First-principles data

Crystal  Symmetry  Case  Functional  Remark  Result  measured
TaNb3  P4/nmm  -  vdW-DF3-opt1  -  electronic density of states near the Fermi level (within about 0.2 eV) 1.484 states/eV per atom  -
Y2MoNbSi2  P-4m2, no. 115  -  r2SCAN+D3(BJ)-ATM  -  spin polarisation near the Fermi level -26.84 %; highest spin moment of any atom 0.254 μB  -
PtNi4Al5  P4/mmm, no. 123  -  PET-OMat-S (machine-learned potential)  -  c44 105.7 GPa; ν_H 0.332  -
OsAs4  C2221, no. 20  -  HSE06  -  theoretical minimum direct band gap 1.391 eV  -
Cr2FeAl  Pmmm  +2.4% biaxial strain in the (001) plane  PBEsol  doubtful  wavenumber of the lowest-lying optical phonon at the Brillouin zone centre (negative if imaginary) 144.7 cm^-1  -
CoAl  P4/mmm  -  LDA  -  ΔE_f -0.7 eV per atom  CoAl (cubic, Pm-3m): formation enthalpy = -110.5 kJ/mol (298 K)
LaTlSe2  P63/mmc  -  PET-OMAD-S (machine-learned potential)  -  G_VRH 9.73 GPa; VRH Young's modulus 26.78 GPa; c11 50.39 GPa; c12 41.65 GPa; c13 26.78 GPa; c33 41.83 GPa  -
LaLuCu2O2Te2  P4mm, no. 99  -  PBEsol  doubtful  one-third of the trace of the high-frequency dielectric tensor 9.740; zero-frequency electronic refractive index (directional average) 3.121  -
Ti4Ru  R-3m, no. 166  -  MS0  -  theoretical band gap 0.0 eV  -
BeCdO2  I-42d, no. 122  +2% [100] uniaxial strain, lateral dimensions fixed  DD-PBE0  -  theoretical band gap 3.1 eV  -
Cd4Zn2SeS3Te2  C2, no. 5  -4.5% (001) biaxial strain  r2SCAN  without LO-TO splitting  ω_max(Γ) 300 cm^-1  -
HfTi4S4Se6  P3m1, no. 156  under uniaxial strain of -2.4% in the [1-100] direction  HSE06+D3(BJ)  -  theoretical band gap 0.0 eV  -
Ag4CaSb2  R-3m  -  PET-OMAD-S (machine-learned potential)  -  mean atomic volume 21 Å³/atom  -
Cu2HgGeSSe3  Cm, no. 8  -  PET-MAD-S 1.6 (machine-learned potential)  -  wavenumber of the lowest-lying optical phonon at the Brillouin zone centre (negative if imaginary) 39.21 cm^-1  -
InBiSbTe  P-1  -  HISS  doubtful: it includes the strain energy of another functional's geometry  InSb2Te–InBi2Te mixing energy (P-1 endmembers as reference) -4.116 meV/atom  -
Nb4PdAg  Cmmm, no. 65  -  r2SCAN+SOC  -  ΔE_f -0.1 eV per atom  -
aluminium monoxycarbide  R-3m, no. 166  -  PBEsol  -  bulk modulus 195 GPa  -
lithium tetrafluoroaurate  C2/m, no. 12  -  r2SCAN  -  theoretical band gap 2.5 eV  -
SrTiP2O8  P-3, no. 147  -  HSE06  -  bulk modulus 46 GPa  -
palladium  Fm-3m, no. 225  -  LDA  -  bulk modulus 228 GPa  bulk modulus = 193 GPa (fcc, 298 K, from elastic constants)
ordered Zr0.5Ti0.5Te2  P2/m, no. 10  +2.4% (100) biaxial strain  HSE06+D3(BJ)  -  mean atomic volume 27 Å³/atom  -
Ti2Pt2GeSi  R3m, no. 160  -  SevenNet-l3i5 (machine-learned potential)  -  mean atomic volume 17 Å³/atom  -
TiAl3-type Pd3In  -  -  PET-OMAD-S (machine-learned potential)  -  ΔE_f -0.5 eV per atom  -
CaGa2Si2  P-3m1, no. 164  -  PET-OMat-S (machine-learned potential)  -  ΔE_f -0.2 eV per atom  -
MgCdZn3Se5  Imm2  -  AM05  -  ΔE_f -0.7 eV per atom  -
HfSn2  Cmcm, no. 63  -  r2SCAN  -  ΔE_f -0.2 eV per atom  -
Ba2LaPt3Sn3  R32, no. 155  -  HSEsol  doubtful: the cell and its end members may not have kept one structure  BaPtSn–LaPtSn mixing energy (P-6m2 endmembers as reference) 38.33 meV/atom  -
Mg3ZnO4  P-6m2  -  PBEsol  -  ΔE_f -2.4 eV per atom  -
Rb2NaInBr4  P2/m, no. 10  -  LDA  -  mean atomic volume 33 Å³/atom  -
WV2N  C2/m  -  PBEsol  -  intrinsic resistivity at 300 K 25 micro-ohm cm  -
K3AgO2  Ibam  -  HSE06  -  lattice constant a 6.069 Å; b 11.97 Å; c 6.885 Å; density ρ 3.414 g/cm^3; average nearest-neighbor distance ⟨d_NN⟩ 2.381 Å  K3AgO2 (P212121): density = 3.45 g/cm³ (single crystal)
RbCdIrBr4Cl2  C2  +2.4% biaxial strain in the (100) plane  PBEsol  -  theoretical band gap 1.8 eV  -